First-principles data

CHGNet 0.3.0 (machine-learned potential) gives RhBi [P63/mmc] (on the lattice of PtBi) (remark: without LO-TO splitting) a top zone-centre optical mode of 128 cm-1.